Computed values

Task: estimate the PBE0-D3(BJ)//ωB97X-D3(BJ) result for the gas-phase reaction Hf(N(CH3)2)3Cp + SiH3OH → Hf(N(CH3)2)3(OSiH3) + CpH (second reactant: a molecular model of a lone silanol, in its smallest model; surface modeled: silica) (remark: not checked against measurements).
Answer: ΔH‡ (298 K, singlet path, vs. separated reactants) 36.9 kJ/mol

Task: estimate the PBEsol ΔSCF on r2SCAN+rVV10 geometries result for a C atom (in C6H6, which has no bond to the surface; bonded to H and 2 C; one of 6 alike) of reacted Mo(C6H6)2 (split into C6H6Mo (on Mo and O) and C6H6 (with no bond to the surface)) on (110) surface of molybdenum with a 2×1 superstructure of oxygen in threefold hollows at half-monolayer coverage (adsorbate coverage of 0.89 per nm²) (remark: not checked against measurements; other products may be lower; a charge-transfer final state, so the main line may lie higher).
Answer: core-level C 1s binding-energy shift (relative to C bonded to H, 2 C and Mo in gaseous Mo(C6H6)2, after adding the adsorbate-free surface's work function) -0.49 eV

Task: estimate the DFT (r2SCAN) result for an O atom (bonded to 2 In and 1 Ga; 2.76 Å from the defect) at interstitial H (charge -1; as H on metal; nearest metals In at 1.8 Å, In at 2.1 Å, In at 3.1 Å, In at 3.5 Å and In at 3.7 Å) in amorphous In-Ga oxide (In:Ga = 3:1) (remark: such values missed their lab check; a learned potential made the glass; usually not the lowest form at this charge).
Answer: ¹⁷O quadrupole coupling C_Q (eQV_zz/h) 5.42 MHz and quadrupolar asymmetry 0.48

Task: estimate the r2SCAN+rVV10 result for a single Mo adatom on Ta(110) under 3% of biaxial compression.
Answer: distance to the closest Ta atom at the transition state for the easiest surface hop 2.43 angstrom, saddle-point height over the outermost atom of the clean surface, lowest-energy hopping path 1.82 angstrom, net Bader charge at the saddle point of the lowest-energy hopping path -0.38 e and Hirshfeld spin moment (absolute value) of the diffusing adatom at the top of the lowest hopping barrier 0.76 Bohr magnetons

Q: What does ωB97M-V//r2SCAN+rVV10 give for a full inhibitor layer of CF3C2H4SH (bound by CF3C2H4SH + NH2* → C3H4SF3* + NH3) on a-Si3N4 surface bearing 4.3 NH2 groups and 4.3 NH groups per nm² (1.16 nm² surface unit cell, packing density 3.4 molecules/nm²) (remark: r2SCAN+rVV10 missed its lab check on layers' densities and losses; one patch of a glass that a learned potential made; the slab has a lower form; this layer may not form)?
A: The mean reaction energy per molecule is -0.31 eV and the reaction energy of re-inserting the least stable molecule into the layer is -0.17 eV.

Q: What does HSE06-D3(BJ)//r2SCAN+rVV10 with a CCSD(T) cluster correction give for the reaction SiH4(g) → SiH3* + H* (dissociative adsorption) at two bonded surface atoms (bare Ge and bare Ge) on otherwise H-passivated Si(110) surface (1.25 nm² slab cell) (remark: r2SCAN+rVV10 missed its lab check on barriers)?
A: The activation energy with respect to the adsorbed reactant is 0.82 eV, the transition-state energy relative to the separated reactants is 0.49 eV, the barrier for the reverse reaction is 2.31 eV and the max(Ej − Ei) over all states i and later states j of the reaction path is 0.82 eV.

Q: What does rev-vdW-DF2//r2SCAN+rVV10 give for the reaction Ru(C6H6)(chd) → Ru(chd)* + C6H6* (Ru(C6H6)(chd) = (benzene)(1,3-cyclohexadiene)ruthenium) at a full inhibitor layer of butanethiol (bound by BuSH → C4H9S* + ½ H2; 5.7 per nm²), less one molecule per cell, on bare Ru(0001) (1.57 nm² cell) (remark: not checked against measurements; a structure isn't fully relaxed; from a constrained structure, not a true saddle; the true top may be higher)?
A: The transition-state energy relative to the separated reactants is 1.67 eV, the energy barrier with respect to the adsorbed state is 2.21 eV and the shift of the transition-state energy by the inhibitor, inhibited less uninhibited surface, each at its best site is 4.22 eV.

Task: estimate the r2SCAN+rVV10 result for a surface Cu atom (bonded to H and 9 Cu, and to Si of the adsorbate; level with the adsorbate-free surface's top heavy atom; one of 2 alike) beside intact adsorbed Si2H6 on uncovered (111) face of copper (adsorbate coverage of 1.14 per nm²) (remark: partly dissociated, with a bond stretched by over 18%; at best metastable, as a reacted form is lower).
Answer: Cu-H bond distance 1.71 angstrom, min. Cu-Cu bond distance 2.46 angstrom, max. Cu-Cu bond distance 2.66 angstrom and interatomic distance of the Cu-Si bond (substrate to adsorbate) 2.31 angstrom

Task: estimate the ωB97M(2)//PBE0-D3(BJ) result for the gas-phase reaction Al2Cl6 → 2 AlCl3.
Answer: dissociation enthalpy at 298 K 127.1 kJ/mol

Q: What does HSE06 (partly with r2SCAN force constants) + T-matrix and Boltzmann transport give for Gd_Si in elemental silicon (Si) (defect charge +1, Gd in a relaxed off-site position, scattering by free carriers excluded, 1e20 defects per cm³) (remark: the same calculation in r2SCAN missed its lab check on dopants that give free carriers; from a small supercell, whose images affect the defect strongly)?
A: The mean phonon-defect scattering rate τ⁻¹ at 1 THz from the force-constant perturbation VK alone is 0.35 ns⁻¹, the mean phonon-defect scattering rate τ⁻¹ at 1.5 THz from the force-constant perturbation VK alone is 1.9 ns⁻¹, the mean phonon-defect scattering rate τ⁻¹ at 2 THz from the force-constant perturbation VK alone is 8.7 ns⁻¹, the mean phonon-defect scattering rate τ⁻¹ at 3 THz from the force-constant perturbation VK alone is 76 ns⁻¹, the mean phonon-defect scattering rate τ⁻¹ at 4 THz from the force-constant perturbation VK alone is 190 ns⁻¹ and the mean phonon-defect scattering rate τ⁻¹ at 6 THz from the force-constant perturbation VK alone is 140 ns⁻¹.

Q: What does LDA on r2SCAN geometries give for glide by [100] on the (001) slip plane of cobalt disilicide (CoSi2) (No. 225) (glide-plane interlayer distance 1.30 Å, biaxially stretched by 2% parallel to the slip plane) (remark: not checked against measurements)?
A: The unstable stacking fault energy γ_usf with in-plane relaxation also allowed is 1821 mJ/m².

Task: estimate the PBEsol on HSE06 geometries result for the Vac_O–N_O center in polar orthorhombic hafnium(IV) oxide (No. 29) (charge 0, spin 1/2, on the O site with 3 Hf at a mean 2.10 Å and the O site with 4 Hf at a mean 2.18 Å, about C1 symmetry, nucleus: Hf with 5 O at 2.03 to 2.24 Å and 1 N at 2.07 Å, 3.94 Å from the atom with the most spin) (remark: the electron may be partly the host's own).
Answer: local spin population from Voronoi analysis 0.133 electrons

Task: estimate the ωB97M-V//ωB97X-D3(BJ) result for the gas-phase dissociative ionization e⁻ + AlH2Et → AlH2⁺ + C2H5 + 2 e⁻ (remark: not checked against measurements).
Answer: reaction threshold energy from thermochemistry at 0 K 10.29 eV

Task: estimate the optB88-vdW//rev-vdW-DF2 result for Ta(CH3NCH2) adsorbed on the Si-terminated TaSi2(10-12) surface (remark: the same calculation in rev-vdW-DF2 missed its lab check).
Answer: formation energy (reference phases: Ta(s), CH4(g), NH3(g), H2(g)) 1.31 eV

Task: estimate the PBEsol on r2SCAN geometries result for the model's 3 O atoms bonded to two Hf in the amorphous HfO2 in a stack of metal-insulator-metal structure with Ru(0001) electrodes and an amorphous HfO2 dielectric (remark: atoms' shifts narrowly missed their lab check; one small model of the interface; the stack has a lower, rebuilt form; the shift's zero is unsure by a few tenths of an eV).
Answer: site-averaged initial-state O 1s XPS shift relative to the mean line 3 to 5.5 Å away from the metal in amorphous HfO2 -0.60 eV, minimum initial-state ΔEB(O 1s) relative to the mean EB at 3–5.5 Å from the metal in amorphous HfO2 -0.62 eV and upper end of the range of initial-state O 1s XPS shifts relative to the mean line 3 to 5.5 Å away from the metal in amorphous HfO2 -0.57 eV

Q: What does rev-vdW-DF2 give for Ta(CH3OH)(CH3O)N adsorbed on (10-11)-oriented ε-TaN terminated by nitrogen atoms (remark: this method missed its lab check)?
A: The formation energy relative to Ta(s), CH4(g), H2O(g), NH3(g) and H2(g) is -1.89 eV.

Task: estimate the DFT (r2SCAN) result for the F-O pair (F off-centre on a vacant Al site and interstitial O) in Al (Fm-3m) (108-site supercell, 3.21 Å apart, sharing no host neighbours, F beside 3 Al, O beside 3 Al) (remark: not checked against measurements; may include binding to the vacancy beside F; the interaction reaches far, so further shells and periodic images may matter).
Answer: pair binding energy (positive when binding is favorable) 0.222 eV

Task: estimate the LAK on r2SCAN geometries result for an O atom (bonded to 2 Ga and 1 Zn at 1.88 to 1.99 Å) in amorphous oxide with a metal composition of In:Ga:Zn = 2:1:2 (no defects, quench #1) (remark: such values missed their lab check; a learned potential made the glass).
Answer: ¹⁷O quadrupole coupling C_Q (eQV_zz/h) 4.20 MHz

Q: What does DFT (r2SCAN) give for a Ga atom (bonded to 4 O; to 5 O without the defect; 2.52 Å from the defect) at interstitial H (charge +1; as a hydroxyl; nearest metals Ga at 2.5 Å, In at 2.7 Å, Ga at 2.8 Å, Zn at 2.8 Å and In at 2.9 Å) in amorphous oxide with a metal composition of In:Ga:Zn = 2:2:1 (remark: not checked against measurements; a learned potential made the glass; without the cell's charged background, about 0.2 eV higher per unit of positive charge; with the core hole its sign may differ)?
A: The Ga 1s binding energy shift in the initial-state approximation, relative to the Ga mean in the pristine film is 0.56 eV and the initial-state Ga 1s core-level binding energy shift relative to the same atom in the defect-free structure is 0.35 eV.

Q: What does rev-vdW-DF2 give for AlCl adsorbed on the Al-terminated Al3Ta(110) surface (remark: this method missed its lab check on binding energies; some starts fell apart, so it may be short-lived)?
A: The Gibbs adsorption energy within the harmonic approximation at 200 °C and 10 Pa is -0.30 eV, the Gibbs adsorption energy within the harmonic approximation at 300 °C and 10 Pa is -0.07 eV and the Gibbs adsorption energy within the harmonic approximation at 400 °C and 10 Pa is 0.17 eV.

Task: estimate the DFT-PBEsol result for tetragonal (P42/nmc) HfO2 with Gd on 12.5% of the cation sites and Nb on 12.5% of the cation sites (stress-free, one quasi-random Hf24Gd4Nb4O64 cell) (remark: not checked against measurements).
Answer: shortest pseudocubic lattice parameter 5.091 angstrom, intermediate pseudocubic lattice constant 5.107 angstrom and longest pseudocubic lattice parameter 5.173 angstrom

Task: estimate the r2SCAN-D4//ωB97X-D3(BJ) result for the gas-phase reaction Ni(CH2CHCH2)2 + HCl → Ni(CH2CHCH2)Cl + CH3CHCH2 (remark: the same calculation in ωB97M-V missed its lab check on transition metals' reaction enthalpies).
Answer: H(products) − H(reactants) at 298 K -10.5 kJ/mol

Task: estimate the transition-state theory on rev-vdW-DF2//r2SCAN+rVV10 result for the etch step *Al + *OH + HCl(g) → *Al-Cl + H2O(g) (HCl turning OH into H2O) on AlN(10-10), with one OH on each top Al and one H on each top N (0.93 nm² cell) (remark: not checked against measurements; a higher saddle may lie on the way; the saddle covers only a later part of the step; the surface is metastable, as it has a lower form).
Answer: log10 of the rate of passage through the TS in s⁻¹ per free site from the gas-phase reactant at 1 Torr and 25 °C 1.1, log10 of the rate of passage through the TS in s⁻¹ per free site from the gas-phase reactant at 1 Torr and 250 °C 1.4, log10 of the rate of passage through the TS in s⁻¹ per free site from the gas-phase reactant at 1 Torr and 600 °C 1.6, log10(k/s⁻¹) for barrier crossing from the start of the reaction path at 25 °C 1.8, log10(k/s⁻¹) for barrier crossing from the start of the reaction path at 250 °C 6.5 and log10(k/s⁻¹) for barrier crossing from the start of the reaction path at 600 °C 9.1

Task: estimate the PBEsol ΔSCF on r2SCAN+rVV10 geometries result for an O atom (in CO; bonded to C, and to 2 W of the surface) of reacted W(CO)6 (split into C5O5W (on W) and CO (on W)) on uncovered (110) face of tungsten (adsorbate coverage of 0.88 per nm²) (remark: its lab check passed, but had no case like this; other products may be lower).
Answer: O 1s core-level binding energy relative to EF (calibrated against one experimental peak) 532.04 eV

Q: What does HSE06 ΔSCF on r2SCAN geometries give for an O atom (of a hydroxyl; neighbours In at 2.13 Å (which has 6 O), In at 2.13 Å (5 O); H at 0.972 Å; 0.97 Å from the defect) at interstitial H (charge +1; as a hydroxyl; nearest metals In at 2.6 Å, In at 2.7 Å, Zn at 2.8 Å, Zn at 3.0 Å and In at 3.1 Å) in low-density a-InGaZnO4 model with ρ = 5.53 g·cm⁻³ (remark: a learned potential made the glass; without the cell's charged background, about 0.2 eV higher per unit of positive charge)?
A: The ΔBE(O 1s) relative to the O mean in the defect-free film is 1.99 eV.

Task: estimate the r2SCAN-D4//ωB97X-D3(BJ) result for gaseous SeH(OtBu) (name: (tert-butoxo)hydridoselenium) (remark: not checked against measurements; the ion is at best metastable).
Answer: IE_ad 8.04 eV

Q: What does r2SCAN+rVV10 give for hydroxylated wurtzite ZnO(0001) (5.6 bridging OH/nm²) with 0.9 OH/nm² exchanged for Cl (lateral cell area of 1.08 nm²) (remark: a rebuilt layer, which a real surface needn't reach; the polar slab has an unscreened field)?
A: The number of back bonds broken in the simulation cell is 2.

Q: What does optB88-vdW//rev-vdW-DF2 give for CHCHC/Ir(111) (remark: the same calculation in rev-vdW-DF2 missed its lab check)?
A: The ΔEf [CH4(g)/H2(g) reference] is 3.06 eV.

Q: What does PBE0-D3(BJ) give for gaseous Rh(CH2CHCHCH2)Cp?
A: The shortest Rh–C(ligand) distance from the central Rh is 2.091 angstrom, the length of the longest bond between the Rh center and a ligand C atom is 2.263 angstrom, the IAO atomic charge at the Rh center is 0.71 e and the net Bader charge on the Rh center is 0.49 e.

Task: estimate the ωB97M-V/SMD//B3LYP-D4 result for Si-O bond breaking (Ti silicate cluster: Si(OH)3-OTi(OH)3, etching species: HF2⁻, solvent: water) (associative pathway, 3 additional explicit waters, etchant concentration 1 mol/L) (remark: this method missed its lab check; the change with temperature is unreliable; the metal has fewer neighbors than in many solids, so may react far more easily than its film; the metal may hold too few waters; forms with a further bridge, which can be much lower, were left out).
Answer: activation free energy at 80 °C (largest rise from the reactants or any earlier minimum) 57.5 kJ/mol and log10 of the per-bond transition state theory rate in s⁻¹ at 80 °C in 1 M etchant 4.4

Q: What does CCSD(T)//ωB97X-D3(BJ) give for the gas-phase ion-pair formation e⁻ + YCl2(SH) → YCl2⁺ + SH⁻ + e⁻ (remark: not checked against measurements)?
A: The reaction threshold energy from thermochemistry at 0 K is 8.42 eV.

Task: estimate the r2SCAN-D4/SMD//B3LYP-D4 with no outer waters result for the aqueous conversion of [MoO2(OH)2(H2O)] (distorted trigonal bipyramidal, singlet) to [MoO2(OH)2(H2O)2] (octahedral, singlet) (reaction balanced with liquid water) (remark: not checked against measurements).
Answer: standard Gibbs free energy change at 25 °C 7.0 kJ/mol